Calculated properties

| Formula | Symmetry | Functional | Remark | Result |
|---|---|---|---|---|
| Cs7Fe4Te8 | Cmm2 | DFT-PBE | - | maximum atomic magnetic moment μ_max 3.00 Bohr magnetons; magnetization 0.01 T; min(E_non-FM) − EFM -42 meV per magnetic atom |
| Tl7V2O2Br8 | Immm | r²SCAN+U+rVV10 | - | calculated E_gap 0.00 eV |
| cubic CsSrCl3 | - | r²SCAN0 | - | calculated E_gap 7.46 eV |
| K2NiPtO6 | C2/c | r²SCAN+U | - | V/N 14.4 Å³/atom |
| NdReB2O8 | P-1 | r²SCAN+rVV10 | 4f moments left out | net spin moment 0.00 Bohr magnetons per atom |
| TiAuGa | P6_3/mmc | DFT-r2SCAN | - | net spin moment 0.00 Bohr magnetons per atom |
| Y3ZrSb5 | P63/mcm | DFT-r2SCAN | - | density ρ 6.81 g/cm3; formation energy with respect to competing phases 119 meV/atom; cohesive energy of the solid 4.45 eV per atom; density of states at the Fermi energy 0.40 per eV per atom |
| LiFe2Pd6Ge4 | P6/mmm | DFT-r2SCAN | - | net spin moment 0.00 Bohr magnetons per atom |
| Mn2RuGe | P4/mmm | DFT-r2SCAN | - | density ρ 8.55 g/cm3; formation energy with respect to competing phases 31 meV/atom; cohesive energy of the solid 4.38 eV per atom; density of states at the Fermi energy 0.68 per eV per atom |
| CsTl2Cl6 | Fd-3m | HSEsol | - | ΔHf -1.04 eV per atom |
| KPd2As | R-3m | DFT-r2SCAN | - | V/N 26.2 Å³/atom |
| Co3InSn2 | P6/mmm | DFT-r2SCAN | - | V/N 17.2 Å³/atom |